First-principles data

Within r²SCAN, the (11-20) surface of InGa2B2Sb5 (space group R3m) (8.2 Å film) is found to have an ionization potential (IP) of 4.73 eV. PdTl$_{2}$Cl$_{6}$ (space group Fm$\bar{3}$m) was studied in r²SCAN, where its m$_{e}$* equals 0.64 m_0. Within GGA-PBEsol, Sb$_{\mathrm{Sn}}$ in TaSnSe$_{2}$ (space group P$\bar{6}$m2) (1 of 9 replaced) (remark: doubtful) is found to have a substitutional energy of 0.28 eV. Within r²SCAN, the (11$\bar{2}$0) face of Ir$_{7}$Rh$_{2}$ (space group P$\bar{3}$1m) (d$_{slab}$ = 4.7 Å) is found to have an E$_{vac}$ − E$_{F}$ of 5.25 eV. Neutral V$_{\mathrm{C}}$ (site 3 of 3) in TiTa$_{3}$Nb$_{2}$C$_{3}$ (space group P3m1) (36-atom supercell, elemental reference states) was studied in r2SCAN+D3(BJ)-ATM, where its energy of formation equals 2.90 eV. The (11-20) surface of HfTi3C2As2 (space group P3m1) (6.4 Å film) was studied in GGA-PBEsol, where its E$_{vac}$ − E$_{F}$ equals 3.93 eV. Ta$_{2}$AuAl (space group P4/mmm) was studied in WC, where its electronic density of states near the Fermi level (within about 0.2 eV) equals 0.530 states/eV per atom and its mean Fermi speed equals 4.119 10⁵ m/s. Mg$_{3}$HgTe$_{2}$Se$_{2}$ (space group Cmm2) was studied in mBEEF (remark: doubtful), where its harmonic mean of the directional hole effective masses equals 0.361 m_0. Within r²SCAN, neutral V$_{\mathrm{O}}$ (next to 1 Si and 3 Zn) in MgZn$_{3}$Si$_{2}$O$_{8}$ (space group Imm2) (supercell size: 28 atoms) is found to have a mean outward displacement of first-shell atoms from the defect site of -0.167 angstrom and a largest host-atom relaxation distance of 0.410 angstrom. The (11$\bar{2}$0) face of Pb$_{4}$SnS$_{5}$ (space group R$\bar{3}$m) (d$_{slab}$ = 8.3 Å) was studied in HSE, where its theoretical minimum direct band gap equals 1.660 eV. The (10$\bar{1}$0) face of KBiTe$_{2}$ (space group R$\bar{3}$m) (d$_{slab}$ = 3.9 Å) was studied in r²SCAN, where its E$_{vac}$ − E$_{F}$ equals 4.22 eV. The (101) face of BaPbCl$_{4}$ (space group P4/mmm) (d$_{slab}$ = 16.3 Å) was studied in optB88-vdW, where its conduction band minimum below the vacuum level equals 3.75 eV. Neutral V$_{\mathrm{Ag}}$ (13-fold site) in Ag$_{2}$Sn (space group P$\bar{6}$2m) (supercell of 27 atoms, under tin-rich conditions) was studied in SevenNet-0 (machine-learned potential), where its energy of formation equals -0.15 eV. Within r2SCAN+SOC, the (11-20) surface of Hf2WTiC4 (space group R3m) (6.3 Å film) is found to have an E$_{vac}$ − E$_{F}$ of 3.54 eV. Within r²SCAN, neutral V$_{\mathrm{Hf}}$ in HfSb$_{2}$ (space group P4/nmm) (supercell size: 24 atoms) is found to have a mean outward displacement of first-shell atoms from the defect site of 0.017 angstrom and a largest host-atom relaxation distance of 0.102 angstrom. Within HSE, the (11$\bar{2}$0) face of PdAuIn (space group R$\bar{3}$m) (d$_{slab}$ = 4.4 Å) is found to have a theoretical electronic band gap of 0.00 eV. The (100) face of Hf$_{4}$Ru$_{3}$Ir (space group I4/mmm) (d$_{slab}$ = 11.4 Å) was studied in r2SCAN+rVV10, where its γ$_{surf}$ equals 2.46 J/m2. La$_{2}$Ag$_{2}$SiSn (space group P3m1) was studied in LDA, where its electronic density of states near the Fermi level (within about 0.4 eV) equals 0.282 states/eV per atom. Within r²SCAN, the (001) face of TaNb$_{11}$ (space group Immm) (d$_{slab}$ = 9.8 Å) is found to have a γ$_{surf}$ of 2.42 J/m2. Within r²SCAN, a neutral Ga-on-Si antisite in Fe3GaSi2 (space group P6/mmm) (36-atom cell, from the pure elements) is found to have an energy of formation of 0.29 eV. Within HSE, Se substituting for N in InN (space group F-43m) (1 in 16) (remark: doubtful: it includes the strain energy of another functional's geometry) is found to have a substitutional energy of 0.05 eV. A (100) thin film of TlHBr$_{2}$ (~7 Å thick, indexed on the ordered crystal's axes, outermost Br replaced by Cl) was studied in r²SCAN, where its conduction band minimum below the vacuum level equals 3.10 eV. Mn$_{2}$RuZnN (space group P4/mmm) was studied in r²SCAN, where its electronic density of states near the Fermi level (within about 0.4 eV) equals 0.547 states/eV per atom and its largest single-site spin moment (m$_{max}$) equals 3.179 Bohr magnetons. Bi$_{\mathrm{Se}}$ (next to 3 Cd and 1 Ga) in AgCd$_{2}$GaS$_{2}$Se$_{2}$ (space group Cm) (1 of 8 replaced) was studied in GGA-PBEsol (remark: doubtful: the moment doesn't fit the electron count, so bands are partly filled on this k-mesh), where its total spin moment per cell equals 0.693 Bohr magnetons and its largest single-site spin moment (m$_{max}$) equals 0.159 Bohr magnetons.